DFT results

Si(100)-(2×1), with one H on each dimer atom, reaction Si-H* + SiCl4 → Si-SiCl3* + HCl (ligand exchange on a hydrogen-ended surface), 1.18 nm² cell / ωB97M-V//r2SCAN+rVV10 with a CCSD(T) cluster correction (remark: not checked against measurements) / adsorption energy before reaction (negative if bound): -0.38 eV / energy of the separated products relative to the separated reactants: 0.37 eV / reaction energy to the adsorbed product state, referenced to the separated reactants, before desorption: 0.20 eV / E_des of the gaseous product: 0.17 eV
an isolated pair of neutral Co and Cu atoms, lowest electronic state found, head-on collision, by centre-of-mass energy / scalar-relativistic r2SCAN (remark: not checked against measurements; r2SCAN's free Co atom has a configuration that isn't the lowest in CCSD(T)) / distance of closest approach at 1 eV: 1.669 Å / distance of closest approach at 3 eV: 1.576 Å / distance of closest approach at 10 eV: 1.403 Å / distance of closest approach at 30 eV: 1.190 Å / distance of closest approach at 100 eV: 0.952 Å
Al₃Ti (I4/mmm), isolated 0.69 nm thick (112) slab, D022 structure, 3 atomic layers, 300 K, current along [1-10] / PBEsol on rescaled r2SCAN geometries (remark: not checked against measurements; functionals differ widely on its moments) / ballistic conductance per unit width: 4.85 G₀/nm / Sharvin conductance per unit cross section G_Sh/A: 0.549 ×10¹⁵ S/m² / ballistic conductance per unit area relative to bulk: 1.12 / conductivity ratio σ/σ_bulk assuming equal, constant relaxation times: 0.533
Si-terminated IrSi(011) slab (axes b < a < c) carrying adsorbed CH₃CHCH₂ / r2SCAN+rVV10//rev-vdW-DF2 (remark: the same calculation in rev-vdW-DF2 missed its lab check on binding energies) / harmonic free energy of adsorption at 10 Pa and 200 °C: -0.07 eV / harmonic free energy of adsorption at 10 Pa and 300 °C: 0.21 eV / harmonic free energy of adsorption at 10 Pa and 400 °C: 0.48 eV
BaZrO₃ (perovskite, 8 f.u. cell, 6 Ca in place of Ba), one stress-free SQS supercell, P42mc symmetry, a_pc ≤ b_pc ≤ c_pc / DFT-LDA (remark: the same calculation in PBEsol on the r2SCAN+rVV10 structure missed its lab check) / optical dielectric constant along the a axis: 4.79 / relative permittivity at optical frequencies for E ∥ b: 4.74 / clamped-ion dielectric constant in the c direction: 4.74
gas-phase reaction Mo(EtCp)(CO)2(NO) + H2 → MoH(CO)2(NO) + EtCpH / transition-state theory on r2SCAN-D4//PBE0-D3(BJ) (remark: not checked against measurements; the saddle lies below the separated products; oxidative addition wasn't searched) / log10 of the pseudo-first-order rate constant in s⁻¹ at 100 Pa of co-reactant and 200 °C: -23.2 / log10 of the pseudo-first-order rate constant in s⁻¹ at 100 Pa of co-reactant and 300 °C: -17.3 / log10 of the pseudo-first-order rate constant in s⁻¹ at 100 Pa of co-reactant and 400 °C: -13.3
Si0.5Ge0.5(100)-(2×1), with one H on each dimer atom, then modified (H replaced by F: 1.6 per nm²), recoil ejection of SiF from the surface, outward momentum normal to the surface imparted to the entire SiF moiety, attached via 3 Si–Ge bonds with its Si lying 1.53 Å beneath the topmost atom, 1.22 nm² simulation cell, 0 K / HSE06 on r2SCAN geometries (remark: not checked against measurements) / energy required to fully detach neutral SiF without re-optimisation of either fragment: 5.92 eV
CH₃N(ads) → CH₃(ads) + N(ads) on Ti₅Si₃(0001) with mixed Si/Ti termination / rev-vdW-DF2 (remark: not checked against measurements; the program warned about an electronic state) / reaction energy with each species adsorbed separately: -1.34 eV
gas-phase reaction WF5(OH) → WF5 + OH / ωB97M(2)//PBE0-D3(BJ) (remark: not checked against measurements) / bond dissociation enthalpy at 298 K: 405.0 kJ/mol
h-BN, beryllium substituting for boron / DD-RSH-CAM (remark: a lower state may be missing; this method missed its lab check on levels) / emission linewidth at 300 K for electron capture by the 0 charge state: 0.68 eV
hydroxylated α-Al2O3(0001), with 15.3 bridging OH per nm², Al atom (bonded to 3 Br, and to 3 O of the surface) of intact adsorbed AlBr3, coverage 0.73 per nm² / r2SCAN on r2SCAN+rVV10 geometries / initial-state Bader charge of Al (no core hole): 2.42 e / Al Bader charge (core-hole state, incl. hole charge): 2.42 e / number of electrons gained by the adsorbate on core-hole formation from Bader analysis, which overestimates the charge transfer: 0.28
one additional F atom incorporated in an amorphous WN matrix, in one cell, at the most stable site, with nearby atoms W 2.04, W 2.04, N 2.32, N 2.34 Å away / r²SCAN (remark: a learned potential made the glass) / Bader atomic charge q(F): -0.72 e / approximate partial atomic volume of fluorine: 5.0 Å3 / largest displacement of any host atom (here N): 0.27 Å
alpha-quartz O₂Si (P3₂21), carbon–vacancy defect pair (C_Si–Vac_O), charge -1, spin 1/2, about C1 symmetry, nucleus: Si with 5 O at 1.64 to 1.88 Å, 2.79 Å from the atom with the most spin / HSE (remark: the isotropic part lacks core polarization) / ²⁹Si a_iso: -76.7 MHz / anisotropic ²⁹Si hyperfine constant b (A∥ = a + 2b): -3.93 MHz
NH₂/NH-terminated amorphous Si₃N₄ (4.3 NH₂/nm², 4.3 NH/nm²), reaction Mo(CO)6 → MoC6O6(NH2)* (in which the surface's Si-N bond parts, with what it took from the surface in brackets) at a full inhibitor layer of hexafluoroacetylacetone (enol) (bound by Hhfac + NH2* → C5HO2F6* + NH3; 1.7 per nm²), less one molecule per cell,, cell footprint 1.16 nm², gas pressure set to 10 Pa / transition-state theory on optB88-vdW//r2SCAN+rVV10 (remark: not checked against measurements; its edge-sharing tetrahedra may be unusually reactive; one patch of a glass that a learned potential made; the slab has a lower form; with estimated vibrations) / log10(k/s⁻¹) from the adsorbed state at 250 °C: -3.3
dissociative electron capture by gaseous WHF₄ to give WF₄ + H⁻ / PBE0-D3(BJ)//ωB97X-D3(BJ) (remark: not checked against measurements) / thermochemical threshold E_th(0 K): 1.78 eV
polar orthorhombic (Pca21) ZrO2 with La on 6.25% of the cation sites and F on 3.12% of the anion sites, stress-free, one quasi-random Zr30La2O62F2 cell, single domain, axis 1 the long one and 3 along the polarization as counted from fluorite / DFT-LDA (remark: not checked against measurements) / second-order elastic constant C44: 81 GPa / second-order elastic constant C55: 81 GPa / second-order elastic constant C66: 115 GPa
gaseous Te2, name: ditellurium / PBE0-D3(BJ)//ωB97X-D3(BJ) (remark: the singlet is spin-contaminated, so the true gap is probably about twice this) / E_el(S = 0) − E_el(S = 1): 0.20 eV
an adlayer of atomic H on Si-terminated HfSi(210) (axes b < c < a), 1.07 nm² cell / r2SCAN+rVV10//rev-vdW-DF2 (remark: not checked against measurements) / integral formation energy per adsorbate at 0.9 nm⁻², referred to gaseous H₂: -0.27 eV / integral formation energy per adsorbate at 3.7 nm⁻², referred to gaseous H₂: -0.26 eV / integral formation energy per adsorbate at 5.6 nm⁻², referred to gaseous H₂: -0.26 eV / integral formation energy per adsorbate at 7.5 nm⁻², referred to gaseous H₂: -0.24 eV / integral formation energy per adsorbate at 13.1 nm⁻², referred to gaseous H₂: -0.20 eV / integral formation energy per adsorbate at 15.0 nm⁻², referred to gaseous H₂: -0.19 eV
wurtzite Al0.67Sc0.33N with La on 8.33% of the cation sites, (0001) film at 0% biaxial strain, one quasi-random Al28Sc16La4N48 cell / r2SCAN+rVV10 (remark: not checked against measurements) / a-axis lattice parameter: 3.329 Å / unit-cell parameter c: 5.099 Å
Si(001)-2x1:Cl containing one P atom in the subsurface position right below the reaction site, reaction SiCl2(g) + Cl* → SiCl3* (insertion in a surface bond) at a surface Si atom, 2.36 nm² supercell / rev-vdW-DF2//r2SCAN+rVV10 (remark: not checked against measurements) / forward barrier from the beginning of the reaction path: 0.20 eV / E_TS − E(separated reactants): -0.06 eV / E_a,rev: 1.12 eV / max(E_j − E_i) over all states i and later states j of the reaction path: 0.25 eV
HCN adsorbate on the mixed molybdenum/nitrogen termination of beta-Mo₂N(001) / optB88-vdW//rev-vdW-DF2 (remark: the same calculation in rev-vdW-DF2 missed its lab check) / E_ad (negative = bound): -2.30 eV / reaction energy to form it from the gases CH₄, NH₃ and H₂: 0.80 eV
CHCHCHCH(C)O* + O* -> CHCCHCH(C)O* + OH* on Mo (111) / harmonic transition-state theory on rev-vdW-DF2 (remark: this method missed its lab check on barriers) / log10 of the forward rate constant in site⁻¹ s⁻¹ at 200 °C and unit coverages: -3.0 / log10 of the forward rate constant in site⁻¹ s⁻¹ at 300 °C and unit coverages: -0.1 / log10 of the forward rate constant in site⁻¹ s⁻¹ at 400 °C and unit coverages: 1.9 / log10 of the site-normalized backward rate constant in s⁻¹ at unit coverages, 300 °C: 4.7
K adatom on a freestanding 1T-phase PtS₂ monolayer / dielectric-dependent range-separated hybrid r2SCAN (remark: such values missed their lab check) / charge-state transition level (+1/0) referenced to the VBM: 2.21 eV / charge-state transition level (+1/0) under the CBM: 0.95 eV / absolute (+1/0) transition level (vacuum level = 0): -5.06 eV
gaseous nitrous oxide (N2O), N atom (bonded to N), isolated molecular species / HSE06 ΔSCF on r2SCAN+rVV10 geometries / N 1s ionization potential (IP, relative to vacuum, aligned to one experimental line): 408.73 eV / N 1s binding energy shift relative to N bonded to 3 H in gas-phase NH₃: 3.21 eV
the gas-phase dissociative ionization e⁻ + SiMe3Cl → SiMe3⁺ + Cl + 2 e⁻ / B2GP-PLYP-D3(BJ)//ωB97X-D3(BJ) (remark: not checked against measurements) / thermochemical threshold E_th(0 K): 11.16 eV
bare Co(0001), C atom (in C4H10Al; bonded to 2 H, C and Al; C-C 1.53 Å, C-Al 1.98 Å) of reacted AlEt3 (split into C4H10Al (on Co) and C2H5 (on Co)), coverage 1.19 per nm² / r2SCAN+rVV10 (remark: other products may be lower) / interatomic distance between bonded C and H atoms: 1.10 Å / height along the surface normal, measured from the adsorbate-free slab's topmost heavy atom: 3.7 Å
the gas-phase ligand exchange SiCl(CH3)3 + AlH3 → SiHCl(CH3)2 + AlH2(CH3) / ωB97M-V//ωB97X-D3(BJ) / Eckart tunneling coefficient of the highest-lying transition state at 100 °C: 1 / Eckart tunneling coefficient of the highest-lying transition state at 200 °C: 1 / Eckart tunneling coefficient of the highest-lying transition state at 300 °C: 1 / Eckart tunneling coefficient of the highest-lying transition state at 400 °C: 1
a free-standing (110) film of 10 cation layers cut from rock salt (Fm-3m) MgO, 2×2 cell, with 5 HF taken up on each face per 50 Å² cell / LDA on r2SCAN+rVV10 geometries (remark: not checked against measurements; some molecules are loosely bound and turn easily; sensitive to the arrangement of H) / unsigned vacuum potential jump ΔV_vac between opposite faces: 0.02 eV
vacuum-separated HfO₂ (011) slab containing 4 cation planes and constructed from the non-centrosymmetric orthorhombic structure (space group Pca2_1), polarized along c, with F⁻ adsorbates on the positive surface and fluorine substituted for oxygen on the negative, each at a coverage of 1 per 37 Å² / one-shot HSE06 on r2SCAN+rVV10 orbitals and geometries (remark: not checked against measurements; the k-mesh can miss a band edge) / ionisation potential at the positive polar surface: 9.08 eV / ionization energy of the negative polar surface: 7.19 eV / electron affinity χ of the positively poled surface: 3.34 eV / electron affinity (negative polarization face): 1.45 eV / calculated band gap E_g (counting any surface states): 5.74 eV
Ru⁺ + OH⁻ ion-pair channel in electron collisions with gas-phase Ru(OH) / CCSD(T)//ωB97X-D3(BJ) (remark: not checked against measurements; an atom's spin-orbit lowering may be too small) / thermochemical threshold E_th(0 K): 8.69 eV
gaseous GaOF, name: fluorooxogallium / binary-encounter-Bethe (BEB) theory on Hartree-Fock orbitals with an ωB97M-V threshold (remark: not checked against measurements) / 12 eV total electron ionisation (EI) cross-section: 0.197 Å² / 15 eV total electron ionisation (EI) cross-section: 0.742 Å² / 20 eV total electron ionisation (EI) cross-section: 1.67 Å² / 30 eV total electron ionisation (EI) cross-section: 3.19 Å² / 50 eV total electron ionisation (EI) cross-section: 4.71 Å² / 70 eV total electron ionisation (EI) cross-section: 5.29 Å²
AlCo (Pm3̄m), F at a vacancy trap on the Co sublattice, F adjacent to 1 Co and 4 Al / r²SCAN (remark: run without spin, though r2SCAN would give the crystal moments) / q_Bader(F): -1.01 e / fluorine atomic volume V from Bader partitioning: 9.6 Å3